{"formula": "Hf₂AgN₃", "sg": "R3̄m, No. 166", "xc": "PET-OMAD-S (machine-learned potential)", "lowest optical-branch frequency at the BZ center (negative for an imaginary mode) [cm⁻¹]": 66.80}
{"formula": "Be2YTaSi2", "sg": "P-3m1", "case": "(11-20) surface, 7.4 Å film", "xc": "PBEsol", "mean nearest-neighbour distance [angstrom]": 2.349, "slab thickness d between the centres of the outermost atoms [angstrom]": 5.870, "shortest interatomic distance [angstrom]": 2.146}
{"formula": "Al₂Ga₄Sb₃As₃", "sg": "Cm, No. 8", "xc": "PBEsol", "cell parameter a [angstrom]": 7.241, "cell length b [angstrom]": 12.54, "lattice parameter c [angstrom]": 7.248, "volumetric mass density [g/cc]": 4.938, "mean nearest-neighbour distance [angstrom]": 2.508, "cell angle beta (conventional cell) [°]": 109.4}
{"formula": "Be₂K₂AsP", "sg": "P6̄m2, No. 187", "case": "substitutional Ge on the As site, 1/4 substitution", "xc": "PBE", "remark": "doubtful: it includes the strain energy of another functional's geometry", "ΔE_sub [eV]": 1.96}
{"formula": "InTe", "case": "(001) film, about 9 Å thick, with Cd for the outermost In", "xc": "PBE", "work function φ [eV]": 4.44}
{"formula": "(110)-oriented B2 CoFe surface", "case": "7.9 Å thick film", "xc": "PBEsol", "mean nearest-neighbour distance [angstrom]": 2.390, "slab thickness d between the centres of the outermost atoms [angstrom]": 6.018, "shortest interatomic distance [angstrom]": 2.344}
{"formula": "(112̄0)-oriented AlSc₂YN₄ surface", "sg": "R3m, No. 160", "case": "8.0 Å thick film", "xc": "LDA", "ionization potential (IP) [eV]": 3.94}
{"formula": "SbNbTe₄", "sg": "P2/m, No. 10", "xc": "PBEsol", "average DOS within approximately ±0.4 eV of the Fermi level [states/eV per atom]": 0.496}
{"formula": "(100)-oriented WTa₃N₄ surface", "sg": "Imm2, No. 44", "case": "5.8 Å thick film", "xc": "r²SCAN", "average DOS within approximately ±0.2 eV of the Fermi level [states/eV per atom]": 0.506}
{"formula": "Si2CO6", "sg": "C2", "case": "neutral H interstitial, 36-atom cell", "xc": "PBE0@PBE", "remark": "doubtful", "calculated largest energy gap near the Fermi level [eV]": 4.447}
{"formula": "WMoSe2Te2", "sg": "P-6m2", "case": "neutral Te-on-Se antisite, 24-atom cell", "xc": "rev-vdW-DF2", "average outward displacement of the defect's nearest neighbors [angstrom]": 0.050, "largest displacement magnitude among host-lattice atoms [angstrom]": 0.051}
{"formula": "AlBN₂", "case": "(112̄0)-cut slab, slab thickness ca. 8 Å, Miller indices {110} in the underlying cubic lattice, Sb substitution at the outermost Al positions", "xc": "PBE", "E_vac − E_CBM [eV]": 2.56}
{"formula": "NaKBr₂F₈", "sg": "I422, No. 97", "case": "neutral missing Br atom, 24-atom cell, μi = μi(pure element)", "xc": "PBE", "defect formation enthalpy ΔHf [eV]": 3.40}
{"formula": "GaInSe₂", "sg": "P6₃mc, No. 186", "xc": "SevenNet-l3i5+D3(BJ) (machine-learned potential)", "E_f [eV per atom]": -0.49}
{"formula": "Al₄Ga₄P₃As₅", "sg": "Pm, No. 6", "xc": "PBE0+D3(BJ)-ATM", "calculated largest energy gap near the Fermi level [eV]": 2.555, "calculated energy of the lowest unoccupied state relative to the highest occupied state [eV]": 2.555}
{"formula": "SnGeSiN₄", "case": "(100)-cut slab, around 14 Å in thickness, indices relative to the ordered structure's axes", "xc": "PBE", "E_vac − E_CBM [eV]": 4.66}